First-principles data

HISS predicts that Pd on Si's site in α-quartz SiO2 [P3221] (net spin 1 μB at charge -1 and 0 μB at charge -2, in a metastable form at charge -2) (remark: a lower electronic state was found; one vibration describes it poorly; a lower state was found; such values missed their lab check) has a Huang-Rhys parameter for charge state -1, from the relaxed geometry of charge state -2 of 73, an effective phonon energy at charge -1, -1/-2 configuration coordinate of 13 meV, a Huang-Rhys parameter for charge state -2, from the relaxed geometry of charge state -1 of 54, an effective phonon energy at charge -2, -1/-2 configuration coordinate of 21 meV, a full width at half maximum of the emission band at 0 K for electron capture at charge -1 of 0.49 eV and an emission linewidth at 0 K for hole capture by the -2 charge state of 0.54 eV.